Calculated properties

We ran AMSET without the carriers' screening of phonons (r2SCAN's bands fitted to HSE06's, with spin-orbit coupling) on WMoTe4 (space group P-6m2) (temperature: 900, bands: hse06, carriers: electrons, doping: 19) and found that its Seebeck coefficient with 10¹⁹ electrons per cm³ at 900 K by AMSET is -531 μV/K, its peak power factor with electrons at 900 K by AMSET along the best axis is 84.4 μW/(cm K²) and its ratio of the best axis's peak power factor with electrons at 900 K by AMSET to the worst axis's at that doping is 3.1.
When trigonal CuScTe₂ (space group P3m1) (temperature: 900, bands: hse06, carriers: electrons, doping: 19) is calculated with AMSET without the carriers' screening of phonons (r2SCAN's bands fitted to HSE06's, with spin-orbit coupling), the Seebeck coefficient with 10¹⁹ electrons per cm³ at 900 K by AMSET is -369 μV/K, the peak power factor with electrons at 900 K by AMSET is 43.4 μW/(cm K²), the peak power factor with electrons at 900 K by AMSET along the best axis is 63.2 μW/(cm K²), the ratio of the best axis's peak power factor with electrons at 900 K by AMSET to the worst axis's at that doping is 14.2 and the peak figure of merit with electrons at 900 K for an assumed lattice is 1.76.
When monoclinic CsGaP₂ (space group P2₁) (temperature: 900, bands: hse06, carriers: electrons, doping: 19) is calculated with AMSET without the carriers' screening of phonons (r2SCAN's bands fitted to HSE06's, with spin-orbit coupling), the Seebeck coefficient with 10¹⁹ electrons per cm³ at 900 K by AMSET is -501 μV/K, the peak power factor with electrons at 900 K by AMSET is 15.0 μW/(cm K²), the peak power factor with electrons at 900 K by AMSET along the best axis is 18.5 μW/(cm K²), the ratio of the best axis's peak power factor with electrons at 900 K by AMSET to the worst axis's at that doping is 1.7 and the peak figure of merit with electrons at 900 K for an assumed lattice is 0.87.
We ran AMSET without the carriers' screening of phonons (r2SCAN's bands fitted to HSE06's, with spin-orbit coupling) on orthorhombic SnWO₄ (temperature: 900, bands: hse06, carriers: electrons, doping: 19) and found that its Seebeck coefficient with 10¹⁹ electrons per cm³ at 900 K by AMSET is -509 μV/K, its peak power factor with electrons at 900 K by AMSET is 3.2 μW/(cm K²), its peak power factor with electrons at 900 K by AMSET along the best axis is 6.2 μW/(cm K²), its ratio of the best axis's peak power factor with electrons at 900 K by AMSET to the worst axis's at that doping is 50.1 and its peak figure of merit with electrons at 900 K for an assumed lattice is 0.25.
When paracostibite CoSbS (temperature: 900, bands: hse06, carriers: electrons, doping: 19) is calculated with AMSET without the carriers' screening of phonons (r2SCAN's bands fitted to HSE06's, with spin-orbit coupling), the Seebeck coefficient with 10¹⁹ electrons per cm³ at 900 K by AMSET is -615 μV/K, the peak power factor with electrons at 900 K by AMSET is 57.9 μW/(cm K²), the peak power factor with electrons at 900 K by AMSET along the best axis is 82.6 μW/(cm K²), the ratio of the best axis's peak power factor with electrons at 900 K by AMSET to the worst axis's at that doping is 1.9 and the peak figure of merit with electrons at 900 K for an assumed lattice is 2.44.
We ran AMSET without the carriers' screening of phonons (r2SCAN's bands fitted to HSE06's, with spin-orbit coupling) on monoclinic Si₂Te₃ (space group C2/m) (temperature: 900, bands: hse06, carriers: electrons, doping: 19) and found that its Seebeck coefficient with 10¹⁹ electrons per cm³ at 900 K by AMSET is -565 μV/K, its peak power factor with electrons at 900 K by AMSET is 19.9 μW/(cm K²), its peak power factor with electrons at 900 K by AMSET along the best axis is 45.6 μW/(cm K²), its ratio of the best axis's peak power factor with electrons at 900 K by AMSET to the worst axis's at that doping is 12.3 and its peak figure of merit with electrons at 900 K for an assumed lattice is 1.24.
We ran AMSET without the carriers' screening of phonons (r2SCAN's bands fitted to HSE06's, with spin-orbit coupling) on tetragonal MgZn₃Te₄ (space group I4̄2m) and found that its Seebeck coefficient with 10¹⁹ electrons per cm³ at 900 K by AMSET is -233 μV/K, its rate at which polar phonons scatter electrons in the pure crystal at 900 K is 94.1 per ps, its share of polar phonons in the pure crystal's scattering of electrons at 900 K is 92 % and its conductivity with 10¹⁹ electrons per cm³ at 900 K by AMSET is 112 S/cm.
We ran AMSET without the carriers' screening of phonons (r2SCAN's bands fitted to HSE06's, with spin-orbit coupling) on monoclinic Zn₃TeSe₂ (space group Cc) and found that its Seebeck coefficient with 10¹⁹ electrons per cm³ at 900 K by AMSET is -194 μV/K, its rate at which polar phonons scatter electrons in the pure crystal at 900 K is 96.2 per ps and its share of polar phonons in the pure crystal's scattering of electrons at 900 K is 94 %.
When rhombohedral SnGeTe₂ (space group R3m) is calculated with AMSET without the carriers' screening of phonons (r2SCAN's bands fitted to HSE06's, with spin-orbit coupling), the Seebeck coefficient with 10¹⁹ electrons per cm³ at 900 K by AMSET is -123 μV/K, the rate at which polar phonons scatter electrons in the pure crystal at 900 K is 60.7 per ps, the share of polar phonons in the pure crystal's scattering of electrons at 900 K is 63 % and the conductivity with 10¹⁹ electrons per cm³ at 900 K by AMSET is 194 S/cm.
We ran AMSET without the carriers' screening of phonons (r2SCAN's bands fitted to HSE06's, with spin-orbit coupling) on Ag2AuGe5P6 (space group I-42m) (temperature: 900, bands: hse06, carriers: electrons, doping: 19) and found that its Seebeck coefficient with 10¹⁹ electrons per cm³ at 900 K by AMSET is -371 μV/K, its peak power factor with electrons at 900 K by AMSET along the best axis is 69.7 μW/(cm K²) and its ratio of the best axis's peak power factor with electrons at 900 K by AMSET to the worst axis's at that doping is 1.1.
When tetragonal AgAu₂NbTe₄ (space group P4̄2m) (temperature: 900, bands: hse06, carriers: electrons, doping: 19) is calculated with AMSET without the carriers' screening of phonons (r2SCAN's bands fitted to HSE06's, with spin-orbit coupling), the Seebeck coefficient with 10¹⁹ electrons per cm³ at 900 K by AMSET is -560 μV/K, the peak power factor with electrons at 900 K by AMSET is 11.1 μW/(cm K²), the peak power factor with electrons at 900 K by AMSET along the best axis is 12.1 μW/(cm K²), the ratio of the best axis's peak power factor with electrons at 900 K by AMSET to the worst axis's at that doping is 1.2 and the peak figure of merit with electrons at 900 K for an assumed lattice is 0.74.
We ran AMSET without the carriers' screening of phonons (r2SCAN's bands fitted to HSE06's, with spin-orbit coupling) on trigonal Rb₂BaPb₂UO₉ (space group P3̄c1) (temperature: 900, bands: hse06, carriers: electrons, doping: 19) and found that its Seebeck coefficient with 10¹⁹ electrons per cm³ at 900 K by AMSET is -379 μV/K, its peak power factor with electrons at 900 K by AMSET is 5.0 μW/(cm K²), its peak power factor with electrons at 900 K by AMSET along the best axis is 7.9 μW/(cm K²), its ratio of the best axis's peak power factor with electrons at 900 K by AMSET to the worst axis's at that doping is 267.1 and its peak figure of merit with electrons at 900 K for an assumed lattice is 0.25.
When rhombohedral Au₃InO₆ (space group R3̄m) (temperature: 900, bands: hse06, carriers: electrons, doping: 19) is calculated with AMSET without the carriers' screening of phonons (r2SCAN's bands fitted to HSE06's, with spin-orbit coupling), the Seebeck coefficient with 10¹⁹ electrons per cm³ at 900 K by AMSET is -564 μV/K, the peak power factor with electrons at 900 K by AMSET is 8.7 μW/(cm K²), the peak power factor with electrons at 900 K by AMSET along the best axis is 11.2 μW/(cm K²), the ratio of the best axis's peak power factor with electrons at 900 K by AMSET to the worst axis's at that doping is 2.9 and the peak figure of merit with electrons at 900 K for an assumed lattice is 0.62.
We ran AMSET without the carriers' screening of phonons (r2SCAN's bands fitted to HSE06's, with spin-orbit coupling) on tetragonal Cu₂CdO₄ (space group I4₁/a) (temperature: 900, bands: hse06, carriers: electrons, doping: 19) and found that its Seebeck coefficient with 10¹⁹ electrons per cm³ at 900 K by AMSET is -510 μV/K, its peak power factor with electrons at 900 K by AMSET is 14.5 μW/(cm K²), its peak power factor with electrons at 900 K by AMSET along the best axis is 15.6 μW/(cm K²), its ratio of the best axis's peak power factor with electrons at 900 K by AMSET to the worst axis's at that doping is 1.3 and its peak figure of merit with electrons at 900 K for an assumed lattice is 0.87.
When tetragonal Ag₂ZnO₂ (space group P4₁2₁2) (temperature: 900, bands: hse06, carriers: electrons, doping: 19) is calculated with AMSET without the carriers' screening of phonons (r2SCAN's bands fitted to HSE06's, with spin-orbit coupling), the Seebeck coefficient with 10¹⁹ electrons per cm³ at 900 K by AMSET is -349 μV/K, the peak power factor with electrons at 900 K by AMSET is 6.9 μW/(cm K²), the peak power factor with electrons at 900 K by AMSET along the best axis is 8.6 μW/(cm K²), the ratio of the best axis's peak power factor with electrons at 900 K by AMSET to the worst axis's at that doping is 1.4 and the peak figure of merit with electrons at 900 K for an assumed lattice is 0.43.
We ran AMSET without the carriers' screening of phonons (r2SCAN's bands fitted to HSE06's, with spin-orbit coupling) on tetragonal GaAsSe₄ (space group I4̄) (temperature: 900, bands: hse06, carriers: electrons, doping: 19) and found that its Seebeck coefficient with 10¹⁹ electrons per cm³ at 900 K by AMSET is -358 μV/K, its peak power factor with electrons at 900 K by AMSET is 4.7 μW/(cm K²), its peak power factor with electrons at 900 K by AMSET along the best axis is 5.5 μW/(cm K²), its ratio of the best axis's peak power factor with electrons at 900 K by AMSET to the worst axis's at that doping is 1.3 and its peak figure of merit with electrons at 900 K for an assumed lattice is 0.35.
We ran AMSET without the carriers' screening of phonons (r2SCAN's bands fitted to HSE06's, with spin-orbit coupling) on tetragonal Zr₂Ni₂InBi (space group I4̄2d) (temperature: 900, bands: hse06, carriers: electrons, doping: 19) and found that its Seebeck coefficient with 10¹⁹ electrons per cm³ at 900 K by AMSET is -259 μV/K, its peak power factor with electrons at 900 K by AMSET is 105.3 μW/(cm K²), its peak power factor with electrons at 900 K by AMSET along the best axis is 113.4 μW/(cm K²), its ratio of the best axis's peak power factor with electrons at 900 K by AMSET to the worst axis's at that doping is 1.3 and its peak figure of merit with electrons at 900 K for an assumed lattice is 2.25.
When orthorhombic RuTe₂ (temperature: 900, bands: hse06, carriers: electrons, doping: 19) is calculated with AMSET without the carriers' screening of phonons (r2SCAN's bands fitted to HSE06's, with spin-orbit coupling), the Seebeck coefficient with 10¹⁹ electrons per cm³ at 900 K by AMSET is -547 μV/K, the peak power factor with electrons at 900 K by AMSET is 62.2 μW/(cm K²), the peak power factor with electrons at 900 K by AMSET along the best axis is 80.1 μW/(cm K²), the ratio of the best axis's peak power factor with electrons at 900 K by AMSET to the worst axis's at that doping is 1.8 and the peak figure of merit with electrons at 900 K for an assumed lattice is 2.13.
When BaCu2O2 (space group I41/amd) (temperature: 900, bands: hse06, carriers: electrons, doping: 19) is calculated with AMSET without the carriers' screening of phonons (r2SCAN's bands fitted to HSE06's, with spin-orbit coupling), the Seebeck coefficient with 10¹⁹ electrons per cm³ at 900 K by AMSET is -335 μV/K, the peak power factor with electrons at 900 K by AMSET is 3.1 μW/(cm K²), the peak power factor with electrons at 900 K by AMSET along the best axis is 3.9 μW/(cm K²), the ratio of the best axis's peak power factor with electrons at 900 K by AMSET to the worst axis's at that doping is 2.5 and the peak figure of merit with electrons at 900 K for an assumed lattice is 0.22.
We ran AMSET without the carriers' screening of phonons (r2SCAN's bands fitted to HSE06's, with spin-orbit coupling) on Mo3Te2Se4 (space group C2/c) (temperature: 900, bands: hse06, carriers: electrons, doping: 19) and found that its Seebeck coefficient with 10¹⁹ electrons per cm³ at 900 K by AMSET is -519 μV/K.
When tetragonal Hf₄Zr₆Rh₉AuSn₂Bi₈ (space group P4̄) (temperature: 900, bands: hse06, carriers: electrons, doping: 19) is calculated with AMSET without the carriers' screening of phonons (r2SCAN's bands fitted to HSE06's, with spin-orbit coupling), the Seebeck coefficient with 10¹⁹ electrons per cm³ at 900 K by AMSET is -563 μV/K, the peak power factor with electrons at 900 K by AMSET is 34.7 μW/(cm K²), the peak power factor with electrons at 900 K by AMSET along the best axis is 64.7 μW/(cm K²), the ratio of the best axis's peak power factor with electrons at 900 K by AMSET to the worst axis's at that doping is 3.1 and the peak figure of merit with electrons at 900 K for an assumed lattice is 1.63.
We ran AMSET without the carriers' screening of phonons (r2SCAN's bands fitted to HSE06's, with spin-orbit coupling) on monoclinic PbSn₃Se₄ (space group P2₁/m) (temperature: 900, bands: hse06, carriers: electrons, doping: 19) and found that its Seebeck coefficient with 10¹⁹ electrons per cm³ at 900 K by AMSET is -423 μV/K, its peak power factor with electrons at 900 K by AMSET is 35.0 μW/(cm K²), its peak power factor with electrons at 900 K by AMSET along the best axis is 80.8 μW/(cm K²), its ratio of the best axis's peak power factor with electrons at 900 K by AMSET to the worst axis's at that doping is 7.4 and its peak figure of merit with electrons at 900 K for an assumed lattice is 1.39.
When rhombohedral Bi₆UO₁₂ (space group R3̄) (temperature: 900, bands: hse06, carriers: electrons, doping: 19) is calculated with AMSET without the carriers' screening of phonons (r2SCAN's bands fitted to HSE06's, with spin-orbit coupling), the Seebeck coefficient with 10¹⁹ electrons per cm³ at 900 K by AMSET is -660 μV/K, the peak power factor with electrons at 900 K by AMSET is 0.3 μW/(cm K²), the peak power factor with electrons at 900 K by AMSET along the best axis is 0.8 μW/(cm K²), the ratio of the best axis's peak power factor with electrons at 900 K by AMSET to the worst axis's at that doping is 5.6 and the peak figure of merit with electrons at 900 K for an assumed lattice is 0.03.
When Sr3SnI2 (space group C2/m) (temperature: 900, bands: hse06, carriers: electrons, doping: 19) is calculated with AMSET without the carriers' screening of phonons (r2SCAN's bands fitted to HSE06's, with spin-orbit coupling), the Seebeck coefficient with 10¹⁹ electrons per cm³ at 900 K by AMSET is -422 μV/K, the peak power factor with electrons at 900 K by AMSET is 14.7 μW/(cm K²), the peak power factor with electrons at 900 K by AMSET along the best axis is 16.1 μW/(cm K²), the ratio of the best axis's peak power factor with electrons at 900 K by AMSET to the worst axis's at that doping is 1.2 and the peak figure of merit with electrons at 900 K for an assumed lattice is 0.85.
When orthorhombic La₃BiO₇ (space group Cmcm) (temperature: 900, bands: hse06, carriers: electrons, doping: 19) is calculated with AMSET without the carriers' screening of phonons (r2SCAN's bands fitted to HSE06's, with spin-orbit coupling), the Seebeck coefficient with 10¹⁹ electrons per cm³ at 900 K by AMSET is -376 μV/K, the peak power factor with electrons at 900 K by AMSET is 1.6 μW/(cm K²), the peak power factor with electrons at 900 K by AMSET along the best axis is 2.1 μW/(cm K²), the ratio of the best axis's peak power factor with electrons at 900 K by AMSET to the worst axis's at that doping is 1.7 and the peak figure of merit with electrons at 900 K for an assumed lattice is 0.13.
We ran AMSET without the carriers' screening of phonons (r2SCAN's bands fitted to HSE06's, with spin-orbit coupling) on monoclinic WO₃ (space group P2₁/c) (temperature: 900, bands: hse06, carriers: electrons, doping: 19) and found that its Seebeck coefficient with 10¹⁹ electrons per cm³ at 900 K by AMSET is -449 μV/K, its peak power factor with electrons at 900 K by AMSET is 8.1 μW/(cm K²), its peak power factor with electrons at 900 K by AMSET along the best axis is 10.9 μW/(cm K²), its ratio of the best axis's peak power factor with electrons at 900 K by AMSET to the worst axis's at that doping is 2.5 and its peak figure of merit with electrons at 900 K for an assumed lattice is 0.46.
We ran AMSET without the carriers' screening of phonons (r2SCAN's bands fitted to HSE06's, with spin-orbit coupling) on tellurantimony (Sb₂Te₃) and found that its Seebeck coefficient with 10¹⁹ electrons per cm³ at 900 K by AMSET is -133 μV/K and its rate at which polar phonons scatter electrons in the pure crystal at 900 K is 69.0 per ps.